DFT results

DD-RSH-CAM gives K2NiF4-type dicalcium germanate [I4/mmm] (+1.5% biaxial strain in the (100) plane) a calculated band gap of 6.36 eV.
MACE-MPA-0 (machine-learned potential) predicts that TiVNi2Si4 [I4/mmm] has an energy difference ΔE with respect to the P4/mmm arrangement having 33% dissimilar-atom pairs of -5.868 meV atom⁻¹.
WC gives Au2CuGa [P4/mmm] a calculated band gap of 0.00 eV.
HSEsol gives YFe2O6 [P-31m] a calculated band gap of 0.00 eV.
r2SCAN+D3(BJ) predicts that AlB5N5As [P-6m2] has a reflectance R at λ = 589 nm of 18.21 %, a RI at 589 nm of 2.363, an extinction coefficient κ (λ = 589 nm) of 0.496, a RI at 193 nm of 1.753 and an extinction coefficient κ (λ = 193 nm) of 0.657.
rev-vdW-DF2 predicts that RhTeCl [C2/m] (+1.2% shear strain between [001] and [010]) has a directional harmonic mean hole mass ⟨1/mh*⟩⁻¹ of 1.012 m_0, a strain energy per atom of 0.316 meV atom⁻¹ and a σ_shear of 0.369 GPa.
SevenNet-l3i5 (machine-learned potential) gives Sr2Cu2ZrSe5 [C2/m] (+3% uniaxial strain along [010]) a volume per atom of 24.1 A^3/atom.
DFT (r2SCAN) predicts that CuInSbTe4 [Imma] has a Debye temperature ΘD from the average sound velocity of 159.9 K.
DFT (r2SCAN) predicts that Rb2MoOCl5 [I4mm] has a directional harmonic mean hole mass ⟨1/mh*⟩⁻¹ of 2.355 m_0 and a largest on-site spin moment of 0.877 μ_B.
DFT (LDA) predicts that InSeS [C2/m] (remark: doubtful) has an electron effective mass m* of 0.27 m_0.
SevenNet-0 (machine-learned potential) predicts that Sc4N2Se3 [C2/m] has an isotropic shear modulus μ (Hill approximation) of 31.00 GPa, a Young's modulus E in the Hill approximation of 80.99 GPa, a ν_VRH of 0.306, a longitudinal acoustic velocity (polycrystalline average) of 5.105 km s⁻¹, an aggregate shear-wave velocity VS of 2.697 km s⁻¹ and a Debye temperature ΘD from the average sound velocity of 334.9 K.
DFT (r2SCAN) predicts that Ti2CuAl3 [P63/mmc] (+1.2% shear strain between [11-20] and [0001]) (remark: doubtful) has a strain energy per atom of 0.602 meV atom⁻¹ and a σ_shear of 1.063 GPa.
hybrid DFT (HSE06) predicts that CsK2RhO2 [I4/mmm] has a lattice parameter along the a axis of 5.388 Å, a length of lattice vector c of 9.943 Å, a ρ of 3.981 g/cc, a mean nearest-neighbour (NN) spacing of 2.375 Å, a minimum distance from Cs to its nearest neighbors of 3.095 Å and a longest Cs–X distance (X = first-shell neighbor) of 3.095 Å.
r2SCAN+D3(BJ) gives CH7Ga3O [P-1] (remark: doubtful) a directional harmonic mean hole mass ⟨1/mh*⟩⁻¹ of 0.893 m_0.
DFT-PBEsol predicts that FeRu7 [Fm-3m] has an average DOS within approximately ±0.2 eV of the Fermi level of 1.107 states/eV per atom, a near-EF spin polarization of -12.99 % and a largest on-site spin moment of 1.557 μ_B.
DFT (r2SCAN) gives Co5B2 [C2/c] (remark: doubtful) a volume per atom of 9.1 A^3/atom.
rMS-RPBEl predicts that Co21NiPt2 [Immm] (at 6 GPa) has a total magnetic moment per atom of 1.61 μB/atom.
DD-r2SCANH predicts that C6H10INO2 [P-1] (at 8 GPa) has a calculated smallest direct gap of 6.206 eV.
PET-OMAD-S (machine-learned potential) predicts that Zr2TiC2 [P4/mbm] has an elastic tensor component C44 of 104.4 GPa, a ν_VRH of 0.245, a longitudinal acoustic velocity (polycrystalline average) of 7.157 km s⁻¹, an aggregate shear-wave velocity VS of 4.162 km s⁻¹ and a Debye temperature ΘD from the average sound velocity of 589.8 K.
hybrid DFT (HSE06) gives Ir8Te5S7 [P1] a calculated smallest direct gap of 0.588 eV and a median optical excitation energy of 3.190 eV.
optB88-vdW predicts that InGaAsSb [P4/mmm] (at 1 GPa) has a calculated band gap of 0.00 eV.
DFT (r2SCAN) predicts that CoNi3SiGe [P-6m2] has a reflectance R at λ = 589 nm of 50.80 %, a RI at 589 nm of 2.313, an extinction coefficient κ (λ = 589 nm) of 2.798, a RI at 193 nm of 2.325 and an extinction coefficient κ (λ = 193 nm) of 2.259.
DFT (r2SCAN) predicts that V2Pd2GeSi [Pmc21] (on the lattice of Ta2Pd2GeSi) has a longitudinal acoustic velocity (polycrystalline average) of 4.811 km s⁻¹, an aggregate shear-wave velocity VS of 2.691 km s⁻¹ and a Debye temperature ΘD from the average sound velocity of 359.0 K.
SG4 gives potassium tetrafluoroaurate(III) (KAuF4) [P4/mmm] a calculated band gap of 0.00 eV.